PET-OMat-S (machine-learned potential) run on alpha-NaS finished: energy relative to the P63/mmc structure = 8.99 meV/atom
TPSS run on hcp Mg, initially HCP (remark: doubtful: it includes the strain energy of another functional's geometry) finished: energy relative to the P63/mmc structure = -7.45 meV/atom
DFT (LDA) run on tetragonal SrTiO3 (space group I4/mcm) (remark: doubtful: it includes the strain energy of another functional's geometry) finished: energy relative to the P63/mmc structure = -55.88 meV/atom
DFT (LDA) run on BN (space group F-43m) finished: energy relative to the P63/mmc structure = -64.61 meV/atom
GFN1-xTB (tight binding) run on rhombohedral graphite (C) (space group R-3m), started as C2/m finished: energy relative to the P63/mmc structure = -0.01 meV/atom
MACE-MPA-0 (machine-learned potential) run on NbN (space group P63mc) finished: energy relative to the P63/mmc structure = 335.4 meV/atom
DFT (r2SCAN) run on rock-salt HfN (space group Fm-3m) (remark: doubtful: it includes the strain energy of another functional's geometry) finished: energy relative to the P63/mmc structure = -17.84 meV/atom
SCAN run on Sn (space group Ia-3) (remark: doubtful: it includes the strain energy of another functional's geometry) finished: energy relative to the P63/mmc structure = 80.65 meV/atom
TPSS run on orthorhombic CuSe (space group Cmcm) (remark: doubtful: it includes the strain energy of another functional's geometry) finished: energy relative to the P63/mmc structure = -13.89 meV/atom
rigid-ion Morse (force field) run on cubic BaZrO3 (space group Pm-3m), started as R3m finished: energy relative to the P63/mmc structure = -95.05 meV/atom
DFT (r2SCAN) run on antifluorite Na2S (space group Fm-3m) finished: energy relative to the P63/mmc structure = -95.83 meV/atom
PET-OMat-S (machine-learned potential) run on hexagonal VN (space group P63mc) finished: energy relative to the P63/mmc structure = 309.5 meV/atom